Calculated properties

formula  symmetry  case  functional  remark  result
CaLa2GeO6  R-3  -  r2SCAN  -  static dielectric constant ε<sub>0</sub> 26.1
Ni<sub>2</sub>Sc<sub>2</sub>O<sub>7</sub>  Fd-3m  -  r2SCAN+U with spin–orbit coupling  The undoped crystal's own electrons and holes change the coefficient by 10 μV/K or more up to 10¹⁹ per cm³ at 900 K, and the second set's often at heavier doping and lower temperature too. Those values hang on the gap, and on giving electrons and holes the same relaxation time. HSE06 gives these bands a gap of 1.99 eV  Seebeck coefficient S of the undoped material at 600 K -249 μV K⁻¹; Seebeck coefficient S of the undoped material at 900 K -219 μV K⁻¹
La<sub>3</sub>BO<sub>3</sub>N<sub>2</sub>  Pnma  holes  HSE06 with spin–orbit coupling  -  900 K Seebeck coefficient when doped to 1e+18 carriers per cubic centimeter 706 μV K⁻¹; 900 K Seebeck coefficient when doped to 1e+19 carriers per cubic centimeter 507 μV K⁻¹; 900 K Seebeck coefficient when doped to 1e+20 carriers per cubic centimeter 312 μV K⁻¹; 900 K Seebeck coefficient when doped to 1e+21 carriers per cubic centimeter 132 μV K⁻¹
MnPtF<sub>6</sub>  R-3  -  r2SCAN+U  without LO-TO splitting  highest optical phonon frequency at Γ 567 cm^-1
Na<sub>2</sub>(NH<sub>3</sub>)<sub>2</sub>B<sub>12</sub>H<sub>12</sub>  P-3m1  electrons  r2SCAN with spin–orbit coupling  -  300 K Seebeck coefficient when doped to 1e+18 carriers per cubic centimeter -401 μV K⁻¹; 300 K Seebeck coefficient when doped to 1e+19 carriers per cubic centimeter -211 μV K⁻¹; 300 K Seebeck coefficient when doped to 1e+20 carriers per cubic centimeter -67 μV K⁻¹
Ag<sub>2</sub>HfAs<sub>2</sub>O<sub>6</sub>  C2/m  holes  r2SCAN with spin–orbit coupling  -  max. power factor/τ (T = 300 K) 4.5 ×10¹⁰ W/(m K² s); max. power factor/τ (T = 600 K) 12 ×10¹⁰ W/(m K² s); max. power factor/τ (T = 900 K) 20 ×10¹⁰ W/(m K² s)
CaY<sub>2</sub>S<sub>4</sub>  Pnma  -  r2SCAN  -  ⟨ħω_LO⟩ 41 meV
Ba<sub>2</sub>SiP<sub>2</sub>  P2<sub>1</sub>/c  electrons  HSE06 with spin–orbit coupling  -  max. power factor/τ (T = 300 K) 6.1 ×10¹⁰ W/(m K² s); max. power factor/τ (T = 600 K) 17 ×10¹⁰ W/(m K² s); max. power factor/τ (T = 900 K) 28 ×10¹⁰ W/(m K² s)
Rb<sub>2</sub>NaTiF<sub>6</sub>  Immm  -  r2SCAN+U  -  magnetization M 0.10 μB/atom
InSiP<sub>3</sub>  Pnma  evaluated at temperature T = 600 K  r2SCAN  -  median group velocity of heat-carrying phonons along the direction of highest thermal conductivity 3.1 km s⁻¹; median relaxation time of heat-carrying phonons along the highest-κ direction 1.8 ps
Zn<sub>2</sub>MnPd<sub>2</sub>O<sub>8</sub>  C2/m  -  HSE06  -  ε<sub>inf</sub> 6.33; index of refraction (n) 2.52; Δn 0.561; electronic zero-frequency reflectivity R(0) 0.186; electronic contribution to the polarizability 21.6 Å³ per formula unit
LaCuO<sub>3</sub>  Pbcm  -  r2SCAN  -  strongest IR peak position 577 cm^-1; absolute infrared intensity of the most intense band 991 km/mol; infrared intensity sum 2958 km/mol; frequency of the highest polar LO mode 680 cm^-1
MgMnGa<sub>4</sub>Se<sub>8</sub>  C2  -  r2SCAN+rVV10  -  r.m.s. amplitude of vibration of gallium parallel to the a axis at 298 K 0.112 Å; b-axis RMS displacement of Ga at 298 K 0.104 Å; rms displacement of Ga along c at 298 K 0.109 Å; r.m.s. amplitude of vibration of selenium parallel to the a axis at 298 K 0.110 Å; b-axis RMS displacement of Se at 298 K 0.110 Å; rms displacement of Se along c at 298 K 0.107 Å
double perovskite La<sub>2</sub>MnTiO<sub>6</sub>  -  evaluated at temperature T = 300 K  r2SCAN+U  -  lattice contribution to the thermal conductivity along a within one grain of size 100 nm 2.5 W/m·K; intragrain lattice thermal conductivity along b for a grain size of 100 nm 2.1 W/m·K; grain-interior phonon thermal conductivity parallel to c at 100 nm grain size 2.6 W/m·K
TlSbP2Se6  P21  -  r2SCAN+rVV10 and r2SCAN  signs depend on the cell's orientation  piezoelectric constant d14 9.7 pC/N; piezoelectric constant d16 -18.9 pC/N; piezoelectric constant d21 -0.2 pC/N; piezoelectric constant d22 -23.1 pC/N; piezoelectric constant d23 8.0 pC/N; piezoelectric constant d25 3.0 pC/N
rutile germanium dioxide  P4<sub>2</sub>/mnm  -  r2SCAN  -  hole Fröhlich mass 1.4 m₀; Fröhlich effective mass for electrons 0.27 m₀
gamma-lithium thiophosphate  -  -  r2SCAN  -  most intense Raman peak 420 cm^-1; area fraction of the most intense Raman line in per cent 34; absolute Raman scattering efficiency of the strongest line 290 ×10⁻⁹ per cm per sr; total Raman scattering efficiency 860 ×10⁻⁹ per cm per sr; directionally averaged high-frequency permittivity 3.86
BaAsS<sub>2</sub>  P2<sub>1</sub>/c  electrons  r2SCAN with spin–orbit coupling  -  max. power factor/τ (T = 300 K) 8.6 ×10¹⁰ W/(m K² s); max. power factor/τ (T = 600 K) 18 ×10¹⁰ W/(m K² s); max. power factor/τ (T = 900 K) 26 ×10¹⁰ W/(m K² s)
Ga2SbP  P-4m2  -  r2SCAN+rVV10  -  specific heat capacity at constant volume c<sub>V</sub> (T = 298 K) 0.313 J/(g K)
uranium borocarbide  Cmcm  -  r2SCAN  -  volume per atom 12.2 Å³ per atom
Ta<sub>2</sub>NiRuSn<sub>2</sub>  I-42d  -  r2SCAN  -  largest longitudinal component of the piezoelectric stress tensor in any direction 1.03 C/m²; maximum longitudinal piezoelectric coefficient d<sub>33</sub>* 6.4 pC/N; maximum shear piezoelectric charge constant 11.2 pC/N; magnitude of d<sub>h</sub> 0.0 pC/N; longitudinal g<sub>max</sub> 23.1 mV m/N; max. coupling kt² 1.4 %
Ta<sub>4</sub>Ir<sub>5</sub>Sb<sub>5</sub>  I-4  -  r2SCAN  signs depend on the cell's orientation  bare electronic contribution to r<sub>41</sub> -0.01 pm/V; bare electronic contribution to r<sub>63</sub> -0.01 pm/V; bare electronic contribution to r<sub>51</sub> -0.03 pm/V; bare electronic contribution to r<sub>13</sub> -0.03 pm/V
FePSe  P21/c  at 300 K  r2SCAN  -  median MFP of heat-carrying phonons 89 nm; median group velocity of heat-carrying phonons 3.9 km s⁻¹; median heat-carrier lifetime 21 ps
Bi2FeO(SeO3)2Cl3  P21/m  -  r2SCAN+U+rVV10  -  largest phonon frequency in the Brillouin zone 844 cm^-1; highest longitudinal-optic mode frequency at the Brillouin zone centre 840 cm^-1; average phonon frequency ⟨ω⟩ 288 cm^-1; Θ<sub>D</sub> from the first moment of the phonon DOS 553 K; largest phonon band gap 79 cm^-1; zero-point vibrational energy (ZPVE) 53.6 meV atom⁻¹
calcium silicon nitride  I-42d  -  r2SCAN  -  largest longitudinal component of the piezoelectric stress tensor in any direction 1.43 C/m²; maximum longitudinal piezoelectric coefficient d<sub>33</sub>* 11.4 pC/N; maximum shear piezoelectric charge constant 51.0 pC/N; magnitude of d<sub>h</sub> 0.0 pC/N; longitudinal g<sub>max</sub> 73.2 mV m/N; max. coupling kt² 5.4 %
rubidium hexabromouranate(V)  R-3  -  r2SCAN+rVV10  -  F<sub>vib</sub> including zero-point energy at 50 K 15 meV atom⁻¹; F<sub>vib</sub> including zero-point energy at 100 K 5 meV atom⁻¹; F<sub>vib</sub> including zero-point energy at 200 K -31 meV atom⁻¹; F<sub>vib</sub> including zero-point energy at 298 K -78 meV atom⁻¹; F<sub>vib</sub> including zero-point energy at 600 K -267 meV atom⁻¹; F<sub>vib</sub> including zero-point energy at 1000 K -577 meV atom⁻¹
berthierite (FeSb<sub>2</sub>S<sub>4</sub>)  -  -  r2SCAN  without LO-TO splitting  highest optical phonon frequency at Γ 351 cm^-1
kesterite Ag2ZnGeS4  I-4, #82  -  r2SCAN  -  largest longitudinal component of the piezoelectric stress tensor in any direction 0.33 C/m²; maximum longitudinal piezoelectric coefficient d<sub>33</sub>* 7.4 pC/N; maximum shear piezoelectric charge constant 16.7 pC/N; magnitude of d<sub>h</sub> 0.0 pC/N; longitudinal g<sub>max</sub> 86.2 mV m/N; max. coupling kt² 1.3 %
indium monotelluride  R-3m  -  HSE06 with spin–orbit coupling  -  undoped thermopower S at 600 K with relaxation time inversely proportional to the DOS 256 μV K⁻¹; undoped thermopower S at 900 K with relaxation time inversely proportional to the DOS 135 μV K⁻¹
NaCl·2H2O  P21/c  holes  r2SCAN with spin–orbit coupling  The holes are so heavy that they may hop rather than move in bands, which the calculation assumes  max. power factor/τ (T = 300 K) 4.2 ×10¹⁰ W/(m K² s); max. power factor/τ (T = 600 K) 4.4 ×10¹⁰ W/(m K² s); max. power factor/τ (T = 900 K) 4.4 ×10¹⁰ W/(m K² s)
TiGeSb  P4/nmm  -  r2SCAN  -  energy below which phonons contribute half of the electrical resistivity at 77 K 15 meV
Ba<sub>3</sub>Se<sub>2</sub>S  P-3m1  evaluated at temperature T = 600 K  r2SCAN+rVV10  -  lattice contribution to the thermal conductivity along a within one grain of size 100 nm 2.0 W/m·K; intragrain lattice thermal conductivity along b for a grain size of 100 nm 2.0 W/m·K; grain-interior phonon thermal conductivity parallel to c at 100 nm grain size 1.9 W/m·K